Computed values

r²SCAN+rVV10 gives Hg2CdTe3 [Cc] an elastic constant (C46) of -5.7 GPa.